Computed values

| formula | space group | system | functional | Mg Bader charge q (ground state) [e] |
|---|---|---|---|---|
| wurtzite zinc oxide | No. 186 | (Mg_Zn–V_Zn) defect complex, charge -2, atom: Mg with 4 O at 1.88 to 2.00 Å, part of the defect | DFT (r2SCAN) | 1.66 |